## tetragonal CrCu2Se4 (space group P-42m)
r2SCAN+rVV10 shifted to the HSE06 gap results
refractive index at long wavelengths: 3.19
electronic permittivity: 10.2
refractive index at 589 nm: 3.65
birefringence at long wavelengths: 0.213
birefringence at 589 nm: 1.735
onset of direct absorption at 1 per μm: 1.44 eV

## monoclinic BiY2K3S6 (space group C2/m)
r2SCAN shifted to the HSE06 gap+SOC results
refractive index at long wavelengths: 2.34
electronic permittivity: 5.49
refractive index at 589 nm: 2.51
birefringence at long wavelengths: 0.164
birefringence at 589 nm: 0.218
Abbe number: 9.5